First-principles data

We ran HSE06 on r2SCAN geometries on a Zn atom (bonded to 4 O; 2.04 Å from the defect) at an O vacancy holding one H (charge +1; as H on metal; the missing O was bonded to 2 Ga and 1 Zn; nearest metals Zn at 2.0 Å, Ga at 2.5 Å, Ga at 3.3 Å, In at 3.6 Å and In at 3.7 Å) in low-density non-crystalline InGaZnO4 (mass density 4.75 g/cm³) (remark: such values missed their lab check; a learned potential made the glass; includes a lasting rearrangement of the glass) and found that its C_Q(⁶⁷Zn) is -33.4 MHz.